Cd8Se5Te3 (P3m1), neutral selenium self-interstitial (Se_{i}), relative to the pure elements, supercell of 48 atoms | r²SCAN | E_f: 1.31 eV
In2Al2AsSb3 (Cm), Te substituting for As (next to 3 Al and 1 In), 1 in 6 | r²SCAN+D3(BJ)-ATM (remark: doubtful) | cell spin magnetic moment: 0.333 μ_B | maximum site-projected spin moment: 0.036 μ_B
EuRbO2 (R-3m), neutral europium self-interstitial (Eu_{i}), simulation box of 28 atoms | GGA-PBEsol | largest displacement of a host atom: 0.666 Å
Zn3Ni12W (P4/mmm) | r²SCAN | density of electronic states g(E) within roughly 0.4 eV on either side of the Fermi level: 0.695 states/eV per atom | spin polarization near the Fermi level: -45.70 % | maximum site-projected spin moment: 0.498 μ_B
AlNb4C2P (P-6m2), germanium at the aluminum position (Ge_{Al}), 1 out of 4 | rMS-RPBEl (remark: doubtful: it includes the strain energy of another functional's geometry) | substitution energy: -0.03 eV
BiSc2La2Sb (I4mm) | r²SCAN | density of electronic states g(E) within roughly 0.2 eV on either side of the Fermi level: 1.289 states/eV per atom
Ir3B2 (Fdd2), (010) surface, 9.0 Å film | GGA-PBEsol | vacuum work function: 5.28 eV
Pt3NbS8 (P-3m1) | rVV10 (remark: doubtful: the cell and its end members may not have kept one structure) | mixing energy relative to PtS2 and NbS2 in the P-3m1 structure: 96.37 meV/atom